DFT results

A Sn atom (in C6H19N3Sn; bonded to 3 N, and to Si of the surface) of reacted Sn(NMe2)4 (split into C6H19N3Sn (with H from the slab, on Si) and C2H6N (on Si)) on Si(100)-(2×1) with every dimer capped by one OH and one H, the OH groups aligned on one side of the row (at a coverage of 0.85/nm²) was studied in r2SCAN ΔSCF on r2SCAN+rVV10 geometries (remark: its lab check passed, but had no case like this; its calibration, in a metal, may not carry over; other products may be lower), where its core-level Sn 3d5/2 binding energy (from the vacuum level of the adsorbate-free surface, calibrated to one measured line) equals 491.10 eV.